First-principles data

r²SCAN+SOC run on BiInSe2 (space group C2/m) (remark: The undoped crystal's own electrons and holes change the coefficient by 10 μV/K or more up to 10²⁰ per cm³ at 300 K, up to 10²⁰ at 600 K and up to 10²⁰ at 900 K, and the second set's often at heavier doping and lower temperature too. Those values hang on the overlap, and on giving electrons and holes the same relaxation time. r2SCAN can close a real gap. HSE06 gives these bands no gap) finished: electrical conductivity per relaxation time σ/τ of the undoped material at room temperature = 21 ×10¹⁸ per Ω m s, electrical conductivity per relaxation time σ/τ of the undoped material at 600 K = 22 ×10¹⁸ per Ω m s, electrical conductivity per relaxation time σ/τ of the undoped material at 900 K = 24 ×10¹⁸ per Ω m s
r2SCAN run on LaAgMo2O8 (space group I-4), evaluated at temperature T = 600 K finished: ω at 50% κ_ph accumulation = 47 cm-1, ω at 90% κ_ph accumulation = 367 cm-1
r2SCAN run on KMgCl3 (space group P4/mbm) finished: highest polar LO phonon frequency = 349 cm-1
r²SCAN+U run on kutnahorite (CaMn(CO3)2), evaluated at temperature T = 300 K finished: κ_L along a = 4.8 W/(m·K), lattice contribution to the b-axis thermal conductivity = 4.8 W/(m·K), c-axis phonon thermal conductivity k_ph = 4.3 W/(m·K)
HSE06+SOC run on cristobalite-like BPO4, n-type carriers finished: 900 K Seebeck coefficient when doped to 1e+18 carriers per cubic centimeter = -562 μV K⁻¹, 900 K Seebeck coefficient when doped to 1e+19 carriers per cubic centimeter = -364 μV K⁻¹, 900 K Seebeck coefficient when doped to 1e+20 carriers per cubic centimeter = -178 μV K⁻¹
HSE06+SOC run on BiOSe (space group I4/mmm), p-type conduction finished: 300 K Seebeck coefficient when doped to 1e+18 carriers per cubic centimeter = 679 μV K⁻¹, 300 K Seebeck coefficient when doped to 1e+19 carriers per cubic centimeter = 480 μV K⁻¹, 300 K Seebeck coefficient when doped to 1e+20 carriers per cubic centimeter = 285 μV K⁻¹, 300 K Seebeck coefficient when doped to 1e+21 carriers per cubic centimeter = 100 μV K⁻¹
r2SCAN run on L12 ScAl3 (space group Pm-3m), evaluated at temperature T = 300 K finished: ω at 50% κ_ph accumulation = 192 cm-1, ω at 90% κ_ph accumulation = 270 cm-1
r²SCAN+SOC run on RhBi2 (space group P21/c) (remark: The undoped crystal's own electrons and holes change the coefficient by 10 μV/K or more up to 10²⁰ per cm³ at 300 K, up to 10²¹ at 600 K and up to 10²¹ at 900 K, and the second set's often at heavier doping and lower temperature too. Those values, of which some even have their sign reversed, hang on the overlap, and on giving electrons and holes the same relaxation time. HSE06 gives these bands no gap) finished: thermoelectric power of the undoped crystal along its lowest-resistivity direction at room temperature = 12 μV K⁻¹, thermoelectric power of the undoped crystal along its lowest-resistivity direction at 600 K = 4 μV K⁻¹, thermoelectric power of the undoped crystal along its lowest-resistivity direction at 900 K = -3 μV K⁻¹, Seebeck coefficient S of the undoped material at room temperature along the axis of second-highest conductivity = 7 μV K⁻¹, Seebeck coefficient S of the undoped material at 600 K along the axis of second-highest conductivity = -13 μV K⁻¹, Seebeck coefficient S of the undoped material at 900 K along the axis of second-highest conductivity = -20 μV K⁻¹
r2SCAN run on B33 TiNi (space group Cmcm) finished: linear strain along a (%) per 1% increase in volume = 0.48, per cent change in b-axis length for a unit-cell volume change of 1 per cent = 0.32, Δc/c (%) per 1% ΔV/V = 0.19
r2SCAN run on Li2CdSiS4 (space group Pmn21) finished: upper bound on the polarization switching barrier = 197 meV per atom, upper bound on the polar well depth = 197 meV per atom, upper bound on the theoretical polarization switching field = 47.9 MV/cm, energy of the nonpolar reference structure relative to the polar phase = 197 meV per atom
r²SCAN+U and HSE06 run on Sc2VMoO6 (space group R3) finished: static dielectric constant = 15.3
r²SCAN+rVV10 and HSE06 run on NpCl4 (space group I41/amd) finished: clamped-ion dielectric permittivity ε(∞) = 4.12, ionic permittivity = 10.5, index of refraction = 2.03, birefringence magnitude = 0.174, reflectance R (hν < E_g) = 0.115, electronic contribution to the polarizability = 15.6 Å³ per formula unit